DFT results

Task: estimate the PBEsol result for Cu2ScGeP [I4mm, tetragonal].
Answer: atomic volume 14.6 Å³ per atom